First-principles data

Compound, Symmetry, Theory, Result
LaAu2Sn2, I4/mmm, r²SCAN, electric field gradient V_zz at Au -17.8 ×10²¹ V/m²; asymmetry parameter of the electric field gradient at Au 0.00
SrAuIn2, "P21/m, no. 11", r²SCAN, electric field gradient V_zz at Au 13.5 ×10²¹ V/m²; asymmetry parameter of the electric field gradient at Au 0.50
Nb14IrGa, Cmmm, r²SCAN, electric field gradient V_zz at Ir 13.6 ×10²¹ V/m²; asymmetry parameter of the electric field gradient at Ir 0.26; Ir quadrupolar coupling constant C_Q (absolute value) 268 MHz; highest nuclear quadrupole resonance frequency of iridium 136 MHz
Ba2AgAl, "R3m, no. 160", r²SCAN+rVV10, electric field gradient V_zz at Ag 16.3 ×10²¹ V/m²; asymmetry parameter of the electric field gradient at Ag 0.00; electric field gradient V_zz at Al 2.07 ×10²¹ V/m²; asymmetry parameter of the electric field gradient at Al 0.00; Al quadrupolar coupling constant C_Q (absolute value) 7.35 MHz; highest nuclear quadrupole resonance frequency of aluminum 2.21 MHz
Ca3Hg2, P4/mbm, r²SCAN, electric field gradient V_zz at Hg -6.93 ×10²¹ V/m²; asymmetry parameter of the electric field gradient at Hg 0.25; Hg quadrupolar coupling constant C_Q (absolute value) 64.8 MHz; highest nuclear quadrupole resonance frequency of mercury 32.7 MHz
Ba2HgBr6, "P21/c, no. 14", r²SCAN+rVV10, electric field gradient V_zz at Hg -22.2 ×10²¹ V/m²; asymmetry parameter of the electric field gradient at Hg 0.57
Rh5IrPt4, P4/mmm, r²SCAN, electric field gradient V_zz at Ir -1.50 ×10²¹ V/m²; asymmetry parameter of the electric field gradient at Ir 0.00; Ir quadrupolar coupling constant C_Q (absolute value) 29.6 MHz; highest nuclear quadrupole resonance frequency of iridium 14.8 MHz
C7H6HgI2N2, "P21/c, no. 14", r²SCAN+rVV10, electric field gradient V_zz at Hg 34.4 ×10²¹ V/m²; asymmetry parameter of the electric field gradient at Hg 0.55; Hg quadrupolar coupling constant C_Q (absolute value) 322 MHz; highest nuclear quadrupole resonance frequency of mercury 169 MHz
Hf2AuP, R-3m, r²SCAN, electric field gradient V_zz at Hf 4.52 ×10²¹ V/m²; Hf quadrupolar coupling constant C_Q (absolute value) 368 MHz; highest nuclear quadrupole resonance frequency of hafnium 78.9 MHz; electric field gradient V_zz at Au -36.1 ×10²¹ V/m²; asymmetry parameter of the electric field gradient at Au 0.00
HfMnIr2, "Pmmm, no. 47", r²SCAN, electric field gradient V_zz at Hf -6.64 ×10²¹ V/m²; asymmetry parameter of the electric field gradient at Hf 0.28; Hf quadrupolar coupling constant C_Q (absolute value) 541 MHz; highest nuclear quadrupole resonance frequency of hafnium 115 MHz; asymmetry parameter of the electric field gradient at Mn 0.12
RhAu2Zn2, Cmmm, r²SCAN, electric field gradient V_zz at Au 15.0 ×10²¹ V/m²; asymmetry parameter of the electric field gradient at Au 0.94; Au quadrupolar coupling constant C_Q (absolute value) 199 MHz; highest nuclear quadrupole resonance frequency of gold 113 MHz
Sr2PtAl, Amm2, r²SCAN, electric field gradient V_zz at Pt -15.3 ×10²¹ V/m²; asymmetry parameter of the electric field gradient at Pt 0.58
Y2PtCu3Ga4, P-4m2, r²SCAN, electric field gradient V_zz at Pt -9.56 ×10²¹ V/m²; asymmetry parameter of the electric field gradient at Pt 0.00
SrLaAuSe3, "Cmcm, no. 63", r²SCAN+rVV10, electric field gradient V_zz at Au 9.75 ×10²¹ V/m²; asymmetry parameter of the electric field gradient at Au 0.97; Au quadrupolar coupling constant C_Q (absolute value) 129 MHz; highest nuclear quadrupole resonance frequency of gold 73.9 MHz
ZnIrNbO6, "P42nm, no. 102", r²SCAN, electric field gradient V_zz at Ir 21.2 ×10²¹ V/m²; asymmetry parameter of the electric field gradient at Ir 0.14
Ba3AuAs, "C2/m, no. 12", r²SCAN+rVV10, electric field gradient V_zz at Au 13.0 ×10²¹ V/m²; asymmetry parameter of the electric field gradient at Au 0.01; Au quadrupolar coupling constant C_Q (absolute value) 171 MHz; highest nuclear quadrupole resonance frequency of gold 85.7 MHz; electric field gradient V_zz at As -1.98 ×10²¹ V/m²; asymmetry parameter of the electric field gradient at As 0.58
Ti3AuCN, "P-3m1, no. 164", r²SCAN, electric field gradient V_zz at Au -33.8 ×10²¹ V/m²; asymmetry parameter of the electric field gradient at Au 0.00; Au quadrupolar coupling constant C_Q (absolute value) 447 MHz; highest nuclear quadrupole resonance frequency of gold 223 MHz
LaPd2Au4, I4/mmm, r²SCAN, electric field gradient V_zz at Au 21.8 ×10²¹ V/m²; asymmetry parameter of the electric field gradient at Au 0.94; Au quadrupolar coupling constant C_Q (absolute value) 288 MHz; highest nuclear quadrupole resonance frequency of gold 164 MHz
La2PtAu, Pmc21, r²SCAN, electric field gradient V_zz at Pt 14.1 ×10²¹ V/m²; asymmetry parameter of the electric field gradient at Pt 0.83; electric field gradient V_zz at Au 15.1 ×10²¹ V/m²; asymmetry parameter of the electric field gradient at Au 0.77; Au quadrupolar coupling constant C_Q (absolute value) 200 MHz; highest nuclear quadrupole resonance frequency of gold 109 MHz
Mg3Ir3Ga2B, "P-62m, no. 189", r²SCAN, electric field gradient V_zz at Ir 14.3 ×10²¹ V/m²; asymmetry parameter of the electric field gradient at Ir 0.29
CaSc2Au2, "P4/mbm, no. 127", r²SCAN, electric field gradient V_zz at Au -17.3 ×10²¹ V/m²; asymmetry parameter of the electric field gradient at Au 0.79; Au quadrupolar coupling constant C_Q (absolute value) 229 MHz; highest nuclear quadrupole resonance frequency of gold 126 MHz
Na2HgTe2, "Ibam, no. 72", r²SCAN+rVV10, electric field gradient V_zz at Hg 5.29 ×10²¹ V/m²; asymmetry parameter of the electric field gradient at Hg 0.90
La5Ir3Al2, "I213, no. 199", r²SCAN, electric field gradient V_zz at Ir 43.0 ×10²¹ V/m²; asymmetry parameter of the electric field gradient at Ir 0.56; Ir quadrupolar coupling constant C_Q (absolute value) 849 MHz; highest nuclear quadrupole resonance frequency of iridium 446 MHz
Sc5AuIn4, P4/mmm, r²SCAN, electric field gradient V_zz at Au 7.78 ×10²¹ V/m²; asymmetry parameter of the electric field gradient at Au 0.00; Au quadrupolar coupling constant C_Q (absolute value) 103 MHz; highest nuclear quadrupole resonance frequency of gold 51.5 MHz
YNiIrGe2, "P4/nmm, no. 129", r²SCAN, electric field gradient V_zz at Ir 8.48 ×10²¹ V/m²; asymmetry parameter of the electric field gradient at Ir 0.00; Ir quadrupolar coupling constant C_Q (absolute value) 167 MHz; highest nuclear quadrupole resonance frequency of iridium 83.6 MHz
CoIrSi, "P4/nmm, no. 129", r²SCAN, electric field gradient V_zz at Ir -16.5 ×10²¹ V/m²; asymmetry parameter of the electric field gradient at Ir 0.00
Ca2Ir3O8, "R-3m, no. 166", r²SCAN, electric field gradient V_zz at Ir 13.9 ×10²¹ V/m²; asymmetry parameter of the electric field gradient at Ir 0.15
Mg2Ir2Zn3, "C2/m, no. 12", r²SCAN, electric field gradient V_zz at Ir -4.66 ×10²¹ V/m²; asymmetry parameter of the electric field gradient at Ir 0.88
YbNiIr, Imma, r²SCAN, electric field gradient V_zz at Ir -23.0 ×10²¹ V/m²; asymmetry parameter of the electric field gradient at Ir 0.24
BaHg2F6, "P-31m, no. 162", r²SCAN, electric field gradient V_zz at Hg 7.80 ×10²¹ V/m²; asymmetry parameter of the electric field gradient at Hg 0.00
Eu3Ir4Ge4, "I-43m, no. 217", r²SCAN, electric field gradient V_zz at Ir -3.56 ×10²¹ V/m²; asymmetry parameter of the electric field gradient at Ir 0.08
K2HgThI6, "R3, no. 146", r²SCAN+rVV10, electric field gradient V_zz at Hg 0.52 ×10²¹ V/m²; asymmetry parameter of the electric field gradient at Hg 0.00; Hg quadrupolar coupling constant C_Q (absolute value) 4.89 MHz; highest nuclear quadrupole resonance frequency of mercury 2.45 MHz